DFT results

SiCl2CH3 adsorbed on the Mo(110) surface
functional: rev-vdW-DF2
remark: some starts fell apart, so it may be short-lived
shortest bond from adsorbate Si to surface Mo: 2.47 Å
shortest bond from adsorbate Cl to surface Mo: 2.58 Å
C-H bond length within the adsorbate: 1.10 Å
C-Si bond length within the adsorbate: 1.88 Å
Si-Cl bond length within the adsorbate: 2.25 Å

SiClF2 adsorbed on Si-terminated Mo3Si(110)
functional: rev-vdW-DF2
shortest bond from adsorbate Si to surface Mo: 2.49 Å
shortest bond from adsorbate Cl to surface Mo: 2.63 Å
F-Si bond length within the adsorbate: 1.61 Å
Si-Cl bond length within the adsorbate: 2.27 Å